Simulation summary

With DFT-r2SCAN, we obtain for OsNdGeSi₂ in I4mm, #107 (remark: 4f moments left out) a total magnetic moment per atom of 0.00 μB per atom.
With DFT-r2SCAN, we obtain for the (110) face of CdSb₂O₄ in P4₂/mbc, #135 an ionization potential of 6.26 eV.
Calculations on the (111) surface of half-Heusler HfPtGe in F-43m with DFT-r2SCAN yield a γ_surf of 1.85 J/m2.
Calculations on the (211) surface of In3SbSe3 in Pnma with r²SCAN+rVV10 (remark: may be polar) yield a γ_surf of 0.58 J/m2.
Calculations on NaMg6Hf6VB28 in P6/m with DFT-r2SCAN yield a ρ_calc of 6.45 g/cm3, an E_coh of 5.96 eV/atom and an electronic DOS g(EF) of 0.121 per eV per atom.
Calculations on the (210) face of Be₉Cu₂Pt in P-4m2, #115 with DFT-r2SCAN yield a γ_surf of 2.44 J/m2.
Calculations on ordered Ga₁.₅Al₀.₅O₃ in Pna2₁, #33 with r²SCAN+rVV10 yield a modulus of rigidity of 93 GPa and an elastic modulus (E) of 242 GPa.
Calculations on the (001) face of Ta₃YN₆ in P2₁/m, #11 with DFT-r2SCAN (remark: may be polar) yield a γ_surf of 1.40 J/m2.
With DFT-r2SCAN, we obtain for AuNb₂C in P6₃/mmc, #194 a total magnetic moment per atom of 0.00 μB per atom.
Calculations on Pt₂CoFe in P4/mmm, #123 with DFT-r2SCAN yield a total magnetic moment per atom of 1.50 μB per atom.
Calculations on La₃SrSi₄ in Imm2, #44 with r²SCAN+rVV10 yield a total magnetic moment per atom of 0.00 μB per atom.
Calculations on PtPd₂As₆ in P2₁/c, #14 with r²SCAN+rVV10 yield a total magnetic moment per atom of 0.00 μB per atom.